Calculated properties

Calculations on Cd3Ga3Bi3SeS2 (Cm) with DFT-r2SCAN yield a length of lattice vector a of 7.563 Å, a cell length b of 13.10 Å, a c-axis lattice parameter of 7.509 Å, a calculated density of 6.237 g/cc, an average nearest-neighbour interatomic distance of 2.523 Å and a β (conventional cell) of 109.6 degrees.
Calculations on MgCdO2 (R3m) (at a pressure of 8 GPa) with DFT (LDA) (remark: without LO-TO splitting) yield a highest optical phonon frequency at Γ of 633 1/cm.
With DFT-PBEsol, we obtain for TiTaN (P4/nmm) a phonon-limited basal-plane resistivity at 300 K of 25.33 micro-ohm cm, a c-axis electron-phonon resistivity at 300 K of 52.98 micro-ohm cm, an electron-phonon coupling constant λ of 0.404 and an electron mean free path at 300 K of 5.180 nm.
With optB86b-vdW, we obtain for Ta3WCo2 (Fmm2) a N(E) within ~0.2 eV of EF of 0.869 states/eV per atom.